Calculated properties

When a (110)-oriented NiVO$_4$ surface in C2/c (film thickness 9.0 Å) is calculated with BLYP, the VBM depth below vacuum is 7.30 eV.